Simulation summary

ordered Mg0.5Zn0.5O (#156) (biaxially strained by -2% in the (0001) plane) was studied in rigid-ion Morse (force field), where its strain-induced change in total energy equals 5.049 meV per atom and its average in-plane stress (σxx + σyy)/2 (tensile > 0) equals -3.563 GPa.
Ni3Al4 (#12) (+2.4% (100) biaxial strain, out-of-plane dimension fixed) was studied in PET-OMAD-S (machine-learned potential), where its strain-induced change in total energy equals 11.70 meV per atom and its average in-plane stress (σxx + σyy)/2 (tensile > 0) equals 5.297 GPa.
Mg4ZrSnO8 (#10) (biaxially strained by +1.5% in the (001) plane) was studied in rigid-ion Morse (force field), where its strain-induced change in total energy equals 3.426 meV per atom and its average in-plane stress (σxx + σyy)/2 (tensile > 0) equals 3.048 GPa.
Within PET-OMat-S (machine-learned potential), NbTiV2Si4 (#47) (biaxially strained by +1% in the (010) plane) is found to have a strain-induced change in total energy of 2.595 meV per atom and an average in-plane stress (σxx + σyy)/2 (tensile > 0) of 2.847 GPa.
Within optB88-vdW, 1T-HfSe2 (strained +2.25% in shear between [11-20] and [0001]) is found to have a strain-induced change in total energy of 0.398 meV per atom and a τ of 0.223 GPa.
HfSiC2 (#186) (biaxially strained by +0.5% in the (0001) plane) was studied in LDA, where its strain-induced change in total energy equals 0.684 meV per atom and its average in-plane stress (σxx + σyy)/2 (tensile > 0) equals 1.747 GPa.
Within PET-OMat-S (machine-learned potential), CsCl-type LiHg ([110] axis strained uniaxially by -0.75%) is found to have a strain-induced change in total energy of 0.189 meV per atom and a uniaxial stress (tension positive) of -0.442 GPa.
Within PBEsol, Mg3Zn3Al4N8 (#5) ([010] axis strained uniaxially by +3%) is found to have a strain-induced change in total energy of 5.363 meV per atom and a uniaxial stress (tension positive) of 5.101 GPa.
tetragonal InTe (#140) (strained +6.75% in shear between [001] and [100]) was studied in PBE, where its strain-induced change in total energy equals 5.545 meV per atom and its τ equals 0.783 GPa.
GaSn (Imm2) (-1% biaxial strain in the (001) plane) was studied in SevenNet-l3i5 (machine-learned potential) (remark: doubtful: it relaxed to a cell whose proportions differ from the given one's by over 8%), where its strain-induced change in total energy equals 0.795 meV per atom and its average in-plane stress (σxx + σyy)/2 (tensile > 0) equals -0.518 GPa.
Ba2SnTiO6 (#123) (biaxially strained by -1.6% in the (001) plane) was studied in r2SCAN, where its strain-induced change in total energy equals 7.619 meV per atom and its average in-plane stress (σxx + σyy)/2 (tensile > 0) equals -5.867 GPa.
Within non-SCC DFTB (tight binding), ideal β-cristobalite SiO2 (biaxially strained by +1% in the (111) plane) is found to have a strain-induced change in total energy of 2.972 meV per atom and an average in-plane stress (σxx + σyy)/2 (tensile > 0) of 2.920 GPa.
Within MACE-MPA-0+D3(BJ) (machine-learned potential), B3P2As (#119) ([100] axis strained uniaxially by +0.5%) is found to have a strain-induced change in total energy of 0.237 meV per atom and a uniaxial stress (tension positive) of 1.226 GPa.
ordered Cd0.25Zn0.75O (#8) (biaxially strained by +2.4% in the (001) plane) was studied in PBEsol+D3, where its strain-induced change in total energy equals 5.232 meV per atom and its average in-plane stress (σxx + σyy)/2 (tensile > 0) equals 2.770 GPa.
Within LDA, a two-dimensional crystal of GeSc2S2Te2 (+1% in-plane biaxial strain) is found to have a strain-induced change in total energy of 1.482 meV per atom and a mean in-plane 2D stress (positive = tensile) of 1.667 N/m.
Ba2ZrTiO6 (#123) (+2% (001) biaxial strain, out-of-plane dimension fixed) was studied in PBE (remark: doubtful), where its strain-induced change in total energy equals 11.85 meV per atom.
Mo3InTe3 (#176) (biaxially strained by +0.5% in the (11-20) plane) was studied in PET-OMat-S (machine-learned potential), where its strain-induced change in total energy equals 0.469 meV per atom and its average in-plane stress (σxx + σyy)/2 (tensile > 0) equals 0.526 GPa.
Within PBE+D3(BJ), Bi3SbTe6 (#8) (biaxially strained by +1% in the (100) plane) is found to have a strain-induced change in total energy of 1.309 meV per atom and an average in-plane stress (σxx + σyy)/2 (tensile > 0) of 0.630 GPa.
MnFeNi6 (#123) (biaxially strained by -2.4% in the (001) plane) was studied in MEAM (force field), where its strain-induced change in total energy equals 10.84 meV per atom and its average in-plane stress (σxx + σyy)/2 (tensile > 0) equals -6.691 GPa.
Within EAM (force field), Fe9Pt2Pd (#123) (biaxially strained by +4.5% in the (100) plane) is found to have a strain-induced change in total energy of -9.936 meV per atom and an average in-plane stress (σxx + σyy)/2 (tensile > 0) of -6.688 GPa.
Within SevenNet-0+D3(BJ) (machine-learned potential), ordered Ga0.75Al0.25As (#156) ([0001] axis strained uniaxially by +1.2%) is found to have a strain-induced change in total energy of 1.028 meV per atom and a uniaxial stress (tension positive) of 1.200 GPa.
Ca2NCl (#166) ([0001] axis strained uniaxially by -1%) was studied in PBEsol, where its strain-induced change in total energy equals 0.591 meV per atom and its uniaxial stress (tension positive) equals -1.022 GPa.
Within PBE, ordered Ge0.5Si0.5O2 (#65) (biaxially strained by +0.5% in the (100) plane) is found to have a strain-induced change in total energy of 0.729 meV per atom and an average in-plane stress (σxx + σyy)/2 (tensile > 0) of 3.102 GPa.
Within MACE-MPA-0 (machine-learned potential), Ta2AsP (Imm2) (+4.5% uniaxial strain along [010]) is found to have a strain-induced change in total energy of 27.10 meV per atom and a uniaxial stress (tension positive) of 11.89 GPa.